Calculated properties

| Compound | Symmetry | System | Functional | Remark | Result |
|---|---|---|---|---|---|
| CH3C(CH3)OH(a) → CH3C(CH3)O(a) + H(a) on the Co(0001) facet | - | - | optB88-vdW//rev-vdW-DF2 | the same calculation in rev-vdW-DF2 missed its lab check | activation energy (E_a) relative to the adsorbed reactant state 0.74 eV |
| alpha-quartz SiO2 | P3221 | C on Si's site next to F on O's site, charge -1, C1 symmetry, local vibrational mode: the highest of 3, in a phonon gap | DFT-r2SCAN | - | modal KE fraction (O neighbour, 1.42 Å from defect C) 0.32; modal KE fraction (O neighbour, 1.40 Å from defect C) 0.21; fraction of the mode's kinetic energy localized on the defect's C atom 0.13; fraction of the mode's kinetic energy on a nearby Si atom (larger contribution of 2 such atoms) 0.09; mode kinetic energy fraction on the smaller contributor of 2 nearby Si atoms 0.05 |